crystal & symmetry & case & functional & remark & result \\
\hline
gas-phase reaction MoH2Cp2 + C6H5OH → MoH2(OC6H5)Cp + CpH & - & second reactant: a molecular model of a phenolic hydroxyl; surface modeled: an oxidised carbon mask, or a resist & PBE0-D3(BJ)//ωB97X-D3(BJ) & not checked against measurements; the saddle lies below the separated products; part of the path wasn't followed, so the barrier may be higher & H(TS) − H(separated reactants) at 298 K on the singlet (S = 0) surface 152.1 kJ/mol \\
4H-silicon carbide & No. 186 & defect pair of a C-on-Si antisite defect and Ti incorporated on the Si sublattice, 4H polytype, charge -1, spin 1/2, on the quasi-cubic site of Si and the quasi-cubic site of Si, about C1 symmetry, nucleus: Ti with 4 C at 2.05 to 2.10 Å, part of the defect and with the most spin & HSE06 & transition-metal guests' couplings missed their lab check; much of the isotropic part may be the PAW potential's error; the orbital term is left out, and may be large & ⁴⁷Ti principal hyperfine coupling constant (smallest in magnitude) 1.40 MHz; intermediate-magnitude principal value of the ⁴⁷Ti hyperfine tensor 33.4 MHz; principal value of A(⁴⁷Ti) with the largest magnitude 42.3 MHz; core contribution to A_iso(⁴⁷Ti) 45.4 MHz \\
(0001) surface of β-Si₃N₄ bearing 6.0 NH₂ and 6.0 NH per square nanometer & - & band of the symmetric C-H stretch of CH3 bonded to N (mixed with the C-H stretch of CH2 bonded to C and N; one mode per cell) at the reacting site before the step N-Hf(NH2)(NEtMe)2* + NH3 → N-Hf(NH2)2(NEtMe)* + HNEtMe (earlier: Hf(NEtMe)4 binds at N-H and loses NEtMe as HNEtMe, then NH3 replaces the grafted group's NEtMe with NH2, releasing HNEtMe), 1.5 nm² cell & PBEsol & - & mean length of the bonds involved in the stretch 1.114 Å \\
the aqueous cleavage of the Ge-Ge bond of GeH2-Ge on an edge of a ten-atom cage cut from germanium and capped with H, as on a (100) face (a cluster model of germanium) by HF2⁻ & - & 3 further explicit waters, etchant at 1 mol/L, direct path with no adduct & LC-ωPBE-D3(BJ)/SMD//B3LYP-D4 & this method missed its lab check & G(reactant complex) − G(separated reactants) at 25 °C 23.7 kJ/mol; Gibbs free energy of the intermediate (bond cleaved, new group on the central atom) relative to the separated reactants at 25 °C 156.6 kJ/mol; free energy of the hydrogen-transfer transition state TS2 with respect to the isolated reactants at 25 °C 152.0 kJ/mol; Gibbs free energy of the product complex relative to the separated reactants at 25 °C 48.3 kJ/mol \\
surface reaction H₂O₂_ads → OOH_ads + H_ads on Mo(110) with 10.7 × 10¹⁴ cm⁻² of preadsorbed O & - & 1.12 nm² cell & harmonic transition-state theory on RPBE//rev-vdW-DF2 & an adsorbed state may be short-lived; the layer has a lower arrangement that the search missed; only an estimate, as no saddle converged & log10 of the forward rate constant in s⁻¹ at 200 °C 3.0; log10 of the forward rate constant in s⁻¹ at 300 °C 4.6; log10 of the forward rate constant in s⁻¹ at 400 °C 5.8 \\
reaction Ta((CH3)3CN)(N(CH3)2)3* → Ta(CH3C(CH2)(CH3)N)(N(CH3)2)3* + H* on N-terminated ε-TaN(10-11) & - & - & rev-vdW-DF2 & - & d(C–H) at the transition state for the bond being cleaved 1.46 Å; abs(ν_imag) at the TS, rigid slab 1010 cm-1; net QTAIM charge on the adsorbate in the transition state -0.52 e; zero-point vibrational energy correction to the forward reaction barrier -0.21 eV \\
a single Co adatom on Rh(111) under 1.5% of biaxial compression & - & - & transition-state theory on RPBE with PBEsol's prefactor & not checked against measurements & single-path hopping rate in the most favourable direction at 25 °C 1.2e+10 s⁻¹; single-path hopping rate in the most favourable direction at 100 °C 3.6e+10 s⁻¹; single-path hopping rate in the most favourable direction at 250 °C 1.2e+11 s⁻¹ \\
TiN(001)/a-Al₂O₃/TiN(001) (+5.2 O/nm²) & - & N atom (bonded to 6 Ti at 2.10 to 2.15 Å; 3.0 Å from the defect's centre; 2.2 Å into the electrode from the electrode's other outer plane) at an N vacancy (4.3 Å into the electrode from the electrode's outer plane) in a stack & LAK ΔSCF on r2SCAN geometries & atoms' shifts narrowly missed their lab check; one small model of the interface; the stack has a lower, rebuilt form & XPS binding-energy shift of N 1s from the same atom's defect-free value 0.09 eV \\